Computed values

Calculations on Ir(MeCp)(cod) adsorbed on Ir(211) precovered with 7.7 O per nm² (1.82 nm² cell, cod: 1,5-cyclooctadiene) with rev-vdW-DF2 (remark: an adsorbed state may be short-lived) yield a d_min(C–Ir), adsorbate C to surface Ir of 2.25 Å, a max. Ir-C bond length (adsorbate) of 2.40 Å and a r_max(C–C), adsorbate-internal bonds of 1.54 Å.